DFT results

formula  symmetry  system  functional  lowest zone-centre optic mode frequency (negative when imaginary) [1/cm]
NiAu4Ag  P4/mmm, tetragonal  +4.5% shear strain between [100] and [001]  MACE-MPA-0 (machine-learned potential)  38.91